When ZnRhTe (space group No. 216) (+2.4% (110) biaxial strain) is calculated with LAK, the calculated band gap is 0.00 eV.